Formula, Case, Theory, "Calculated E_gap (thin slab, incl. surface states, before reaction) [eV]", Highest occupied level of the slab relative to the vacuum level before reaction [eV], "E_LUMO (slab, before reaction, vs. vacuum) [eV]", Calculated thin-slab E_gap incl. surface states after reaction and desorption of any volatile product [eV], Vacuum-referenced energy of the slab's highest occupied state after reaction and desorption of any volatile product [eV], Lowest unoccupied energy level of the slab relative to vacuum after the reaction step and removal of any gaseous product [eV]
α-cristobalite SiO2 cut along the (101) plane and hydroxylated to 4.9 Q³ Si–OH groups per nm², "etch step (*O)SiF3 + FNO(g) → *ONO + SiF4(g) (FNO breaking the last Si-O back bond; once the site has reacted with 2 HF), 1.63 nm² cell", HSE06-D3(BJ)//r2SCAN+rVV10, 7.73, -9.20, -1.47, 5.05, -8.84, -3.79